Calculated properties

Q: What does a learned potential give for NaBaZrSbO6 (P4/nmm, No. 129) (pair: Ba Na)?
A: The cost of the cheapest exchange of two atoms by a learned potential, in cells that it relaxed and DFT didn't is 0.14 eV and the height of the lowest other order in the smallest cells, or in any if it lies clearly below the crystal, by a learned potential, in cells that it relaxed and DFT didn't is -2 meV per atom.

Task: estimate the a learned potential result for Cu7Zr16N16Se12 (R3m, No. 160) (pair: Cu Zr).
Answer: cost of the cheapest exchange of two atoms by a learned potential, in cells that it relaxed and DFT didn't 4.39 eV and height of the lowest other order in the smallest cells, or in any if it lies clearly below the crystal, by a learned potential, in cells that it relaxed and DFT didn't 82 meV per atom

Q: What does a learned potential give for W3TeS5 (C2/m, No. 12) (pair: S Te)?
A: The cost of the cheapest exchange of two atoms by a learned potential, in cells that it relaxed and DFT didn't is 0.03 eV and the height of the lowest other order in the smallest cells, or in any if it lies clearly below the crystal, by a learned potential, in cells that it relaxed and DFT didn't is 0.0 meV per atom.

Q: What does a learned potential give for Sc3SbTe3 (I4_132, No. 214) (pair: Sb Te)?
A: The cost of the cheapest exchange of two atoms by a learned potential, in cells that it relaxed and DFT didn't is 0.67 eV and the height of the lowest other order in the smallest cells, or in any if it lies clearly below the crystal, by a learned potential, in cells that it relaxed and DFT didn't is 23 meV per atom.

Q: What does a learned potential give for B2 iron rhodium?
A: The cost of the cheapest exchange of two atoms by a learned potential, in cells that it relaxed and DFT didn't is 0.88 eV and the height of the lowest other order in the smallest cells, or in any if it lies clearly below the crystal, by a learned potential, in cells that it relaxed and DFT didn't is 67 meV per atom.

Task: estimate the a learned potential result for CsCl-type LuIr.
Answer: cost of the cheapest exchange of two atoms by a learned potential, in cells that it relaxed and DFT didn't 4.50 eV and height of the lowest other order in the smallest cells, or in any if it lies clearly below the crystal, by a learned potential, in cells that it relaxed and DFT didn't 304 meV per atom

Q: What does a learned potential give for LN-type zinc metatitanate (pair: Ti Zn)?
A: The cost of the cheapest exchange of two atoms by a learned potential, in cells that it relaxed and DFT didn't is 0.48 eV and the height of the lowest other order in the smallest cells, or in any if it lies clearly below the crystal, by a learned potential, in cells that it relaxed and DFT didn't is -25 meV per atom.